Compound	Space group	Method	Result
Ba2Ir3AuSn4	P-4m2	r²SCAN	density of states at the Fermi level with spin-orbit coupling 0.69 per eV per atom
ZrPdPtIn	F-43m	r²SCAN	density of states at the Fermi level with spin-orbit coupling 0.58 per eV per atom
LaPd$_{3}$Au$_{9}$	C2/m, #12	r²SCAN	density of states at the Fermi level with spin-orbit coupling 0.30 per eV per atom
Y$_{2}$PtAg	Amm2, #38	r²SCAN	density of states at the Fermi level with spin-orbit coupling 0.55 per eV per atom
Ti$_{2}$CuAu	Pmma, #51	r²SCAN	density of states at the Fermi level with spin-orbit coupling 0.50 per eV per atom
Ca$_{2}$Au$_{2}$Al	C2/c, #15	r²SCAN	density of states at the Fermi level with spin-orbit coupling 0.53 per eV per atom
Hf$_{5}$Co$_{2}$Ir	I4/mcm, #140	r²SCAN	density of states at the Fermi level with spin-orbit coupling 0.77 per eV per atom; cohesive energy with SOC 6.16 eV atom⁻¹
Sc$_{4}$PdPtCu$_{2}$	R$\bar{3}$m, #166	r²SCAN	density of states at the Fermi level with spin-orbit coupling 0.62 per eV per atom
Ti$_{6}$IrSn$_{2}$	P$\bar{6}$2m, #189	r²SCAN	density of states at the Fermi level with spin-orbit coupling 0.50 per eV per atom
Sr2Cu4AuSb3	P-4m2	r²SCAN	density of states at the Fermi level with spin-orbit coupling 0.26 per eV per atom
CaAu$_{2}$Sn$_{2}$	C2/m, #12	r²SCAN	density of states at the Fermi level with spin-orbit coupling 0.35 per eV per atom
Hf$_{2}$Co$_{2}$Si	Cmmm, #65	r²SCAN	density of states at the Fermi level with spin-orbit coupling 0.67 per eV per atom; cohesive energy with SOC 5.58 eV atom⁻¹
SrIrO$_{3}$	C2/c, #15	r²SCAN	density of states at the Fermi level with spin-orbit coupling 0.37 per eV per atom
Sr$_{2}$Pt$_{4}$Ga$_{3}$Bi	P$\bar{4}$m2, #115	r²SCAN	density of states at the Fermi level with spin-orbit coupling 0.38 per eV per atom
Ba$_{2}$Cu$_{3}$AgSb$_{4}$	P$\bar{4}$m2, #115	r²SCAN+rVV10	density of states at the Fermi level with spin-orbit coupling 0.34 per eV per atom
NbV$_{2}$Te$_{6}$	C2/m, #12	r²SCAN+rVV10	density of states at the Fermi level with spin-orbit coupling 0.45 per eV per atom
NbPtZn	P6$_{3}$/mmc, #194	r²SCAN	density of states at the Fermi level with spin-orbit coupling 0.38 per eV per atom; cohesive energy with SOC 4.90 eV atom⁻¹
TiTaAl$_{6}$	P4/mmm, #123	r²SCAN	density of states at the Fermi level with spin-orbit coupling 0.25 per eV per atom; cohesive energy with SOC 4.61 eV atom⁻¹
Ta$_{5}$Nb$_{4}$Au	P4/mmm, #123	r²SCAN	density of states at the Fermi level with spin-orbit coupling 1.00 per eV per atom
Ta3CoAl2N	Fd-3m	r²SCAN	density of states at the Fermi level with spin-orbit coupling 0.48 per eV per atom; cohesive energy with SOC 6.33 eV atom⁻¹
Cu$_{4}$Au	Immm, #71	r²SCAN	density of states at the Fermi level with spin-orbit coupling 0.28 per eV per atom
Ca5YTe6	C2/m	r²SCAN+rVV10	density of states at the Fermi level with spin-orbit coupling 0.24 per eV per atom
Sr$_{4}$IrGa$_{3}$	Pmm2, #25	r²SCAN	density of states at the Fermi level with spin-orbit coupling 0.60 per eV per atom
Ti$_{6}$SiBi$_{2}$	P$\bar{6}$2m, #189	r²SCAN	density of states at the Fermi level with spin-orbit coupling 0.62 per eV per atom